DFT results

An In atom (with a share of the trapped electrons; neighbours O at 2.09, 2.14, 2.14 and 2.28 Å; nearest metal In at 3.08 Å; 1.81 Å from the defect) at an O vacancy holding one H (charge -1; as H on metal; the missing O was bonded to 3 In; nearest metals In at 1.8 Å, In at 1.9 Å, In at 2.2 Å, In at 3.5 Å and In at 3.5 Å) in a-In2O3 was studied in LAK ΔSCF on r2SCAN geometries (remark: not checked against measurements; a learned potential made the glass; it may ionize in a larger cell; metals trap two of the electrons, and in HSE06 such forms are almost never as stable as charge +1; without the cell's charged background, about 0.2 eV higher per unit of positive charge), where its EB(In 3d) − ⟨EB(In 3d, defect-free film)⟩ equals -0.25 eV.

Within LAK ΔSCF on r2SCAN geometries, an In atom (with a share of the trapped electrons; neighbours O at 2.16, 2.17 and 2.32 Å; nearest metal In at 2.93 Å; 1.85 Å from the defect) at an O vacancy (charge 0; the missing O was bonded to 2 In and 1 Ga; nearest metals In at 1.8 Å, In at 2.3 Å, Ga at 3.0 Å, Ga at 3.1 Å and Ga at 3.3 Å) in a-In-Ga-O (cation ratio In:Ga = 1:1) (remark: not checked against measurements; a learned potential made the glass) is found to have an EB(In 3d) − ⟨EB(In 3d, defect-free film)⟩ of -0.43 eV.

The point defect Se_{O} in monoclinic InGaZnO4 (No. 10) (Ga and Zn ordered in rows, charge 0, on the O site with 1 Ga at 1.94 Å and 3 In at 2.21 to 2.23 Å, atom: In with 5 O at 2.11 to 2.29 Å and 1 Se at 2.52 Å, 2.5 Å from the defect) was studied in HSE06 ΔSCF on r2SCAN geometries (remark: such values missed their lab check, which had only other elements), where its ΔEB(In 3d) relative to the same site in the perfect lattice equals -0.03 eV and its In 3d core-level binding energy shift relative to the average over In sites in the perfect crystal equals 0.00 eV.

The metal atom (of those within 4 Å) whose 1s level changes most at an O vacancy (charge +2) in a-In-Zn-O (cation ratio In:Zn = 5:1) was studied in r2SCAN ΔSCF (remark: not checked against measurements; a learned potential made the glass; without the cell's charged background, about 0.2 eV higher per unit of positive charge; some sites aren't minima in HSE06; some sites include a lasting rearrangement of the glass), where its average In 3d chemical shift at 7 indium sites from the mean indium binding energy in the defect-free film equals 0.39 eV, its In 3d XPS binding-energy shift from the element's average in the defect-free film (lowest of 7 sites occupied by In) equals -0.08 eV and its In 3d core-level binding energy shift relative to the In average in the defect-free film (maximum over 7 sites where the atom is In) equals 0.57 eV.

An In atom (with a share of the trapped electrons; neighbours O at 2.10, 2.16, 2.16, 2.18 and 2.52 Å; nearest metal Ga at 3.19 Å; 2.14 Å from the defect) at an O vacancy (charge 0; the missing O was bonded to 3 In and 1 Ga; nearest metals In at 2.1 Å, In at 2.1 Å, Ga at 2.2 Å, In at 2.4 Å and In at 2.6 Å) in amorphous 3:1:1 indium-gallium-zinc oxide was studied in LAK ΔSCF on r2SCAN geometries (remark: not checked against measurements; a learned potential made the glass; it may ionize in a larger cell), where its EB(In 3d) − ⟨EB(In 3d, defect-free film)⟩ equals -0.46 eV.

Within LAK ΔSCF on r2SCAN geometries, an In atom (with a share of the trapped electrons; neighbours O at 2.14, 2.15 and 2.17 Å; nearest metal Zn at 2.63 Å; 1.3 Å from the defect) at an O vacancy (charge 0; the missing O was bonded to 1 In and 3 Zn; nearest metals In at 1.3 Å, Zn at 1.7 Å, Zn at 2.4 Å, Zn at 2.6 Å and Zn at 3.5 Å) in a-In-Zn-O (cation ratio In:Zn = 1:2) (remark: not checked against measurements; a learned potential made the glass) is found to have an EB(In 3d) − ⟨EB(In 3d, defect-free film)⟩ of 0.25 eV.

An In atom (with a share of the trapped electrons; neighbours O at 2.19, 2.19 and 2.23 Å; H at 2.33 Å; nearest metal In at 3.02 Å; 2.1 Å from the defect) at an O vacancy holding one H (charge -1; as H on metal; the missing O was bonded to 2 In, 1 Ga and 1 Zn; nearest metals Zn at 1.9 Å, Ga at 2.0 Å, In at 2.1 Å, In at 2.4 Å and Ga at 3.4 Å) in amorphous 3:1:2 indium-gallium-zinc oxide was studied in r2SCAN ΔSCF (remark: not checked against measurements; a learned potential made the glass; it may ionize in a larger cell; metals trap two of the electrons, and in HSE06 such forms are almost never as stable as charge +1; without the cell's charged background, about 0.2 eV higher per unit of positive charge), where its EB(In 3d) − ⟨EB(In 3d, defect-free film)⟩ equals -0.40 eV.

An In atom (with a share of the trapped electrons; neighbours O at 2.18, 2.19, 2.23 and 2.56 Å; nearest metal In at 2.95 Å; 1.73 Å from the defect) at an O vacancy holding one H (charge -1; as H on metal; the missing O was bonded to 2 In and 1 Ga; nearest metals In at 1.7 Å, In at 1.8 Å, In at 2.1 Å, In at 3.0 Å and In at 3.6 Å) in amorphous 4:1:1 indium-gallium-zinc oxide was studied in LAK ΔSCF on r2SCAN geometries (remark: not checked against measurements; a learned potential made the glass; it may ionize in a larger cell; metals trap two of the electrons, and in HSE06 such forms are almost never as stable as charge +1; without the cell's charged background, about 0.2 eV higher per unit of positive charge), where its EB(In 3d) − ⟨EB(In 3d, defect-free film)⟩ equals -0.26 eV.

An In atom (with a share of the trapped electrons; neighbours O at 2.14, 2.16 and 2.22 Å; nearest metal In at 2.72 Å; 3.39 Å from the defect) at interstitial H (charge -1; as a hydroxyl; nearest metals Zn at 2.5 Å, Zn at 2.6 Å, Ga at 2.7 Å, In at 2.8 Å and Ga at 3.0 Å) in amorphous 2:1:1 indium-gallium-zinc oxide was studied in HSE06 ΔSCF on r2SCAN geometries (remark: not checked against measurements; a learned potential made the glass; the structure isn't a minimum in HSE06; metals trap two of the electrons, and in HSE06 such forms are almost never as stable as charge +1; includes a lasting rearrangement of the glass; without the cell's charged background, about 0.2 eV higher per unit of positive charge), where its EB(In 3d) − ⟨EB(In 3d, defect-free film)⟩ equals 0.03 eV.

An In atom (neighbours O at 2.20, 2.23, 2.23, 2.25, 2.30 and 2.44 Å; H at 1.88 Å; nearest metal Zn at 3.08 Å; 1.88 Å from the defect) at interstitial H (charge -1; as H on metal; nearest metals In at 1.9 Å, In at 1.9 Å, In at 2.5 Å, In at 2.8 Å and Zn at 3.3 Å) in amorphous 5:1:3 indium-gallium-zinc oxide was studied in r2SCAN ΔSCF (remark: not checked against measurements; a learned potential made the glass; usually not the lowest form at this charge; without the cell's charged background, about 0.2 eV higher per unit of positive charge), where its EB(In 3d) − ⟨EB(In 3d, defect-free film)⟩ equals -0.18 eV.

An In atom (with a share of the trapped electrons; neighbours O at 2.16, 2.17, 2.23 and 2.27 Å; nearest metal Ga at 2.75 Å; 1.75 Å from the defect) at an O vacancy (charge 0; the missing O was bonded to 2 In, 1 Ga and 1 Zn; nearest metals Ga at 1.6 Å, In at 1.7 Å, Zn at 2.1 Å, In at 2.5 Å and In at 3.5 Å) in amorphous 2:3:1 indium-gallium-zinc oxide was studied in r2SCAN ΔSCF (remark: not checked against measurements; a learned potential made the glass), where its EB(In 3d) − ⟨EB(In 3d, defect-free film)⟩ equals -0.14 eV.

Within LAK ΔSCF on r2SCAN geometries, an In atom (with a share of the trapped electrons; neighbours O at 2.05, 2.09, 2.15 and 2.23 Å; nearest metal In at 2.91 Å; 2.16 Å from the defect) at an O vacancy holding one H (charge -1; as H on metal; the missing O was bonded to 3 In and 1 Ga; nearest metals In at 1.7 Å, Ga at 2.2 Å, In at 2.2 Å, Ga at 2.5 Å and Ga at 3.5 Å) in amorphous In-Ga oxide (In:Ga = 2:1) (remark: not checked against measurements; a learned potential made the glass; metals trap two of the electrons, and in HSE06 such forms are almost never as stable as charge +1; without the cell's charged background, about 0.2 eV higher per unit of positive charge) is found to have an EB(In 3d) − ⟨EB(In 3d, defect-free film)⟩ of -0.51 eV.